First-principles data

| crystal | space group | theory | remark | energy relative to the P-6m2 structure [meV/atom] |
|---|---|---|---|---|
| w-BN | P63mc | r²SCAN | doubtful: it includes the strain energy of another functional's geometry | 91.87 |
| rhombohedral TiCu | R-3m | GGA-PBE | doubtful: it includes the strain energy of another functional's geometry | 2.89 |
| 3C-SiC | F-43m | r²SCAN | doubtful: it includes the strain energy of another functional's geometry | -2095 |
| orthorhombic TiTa | Cmmm | PW91 | doubtful: it includes the strain energy of another functional's geometry | -87.12 |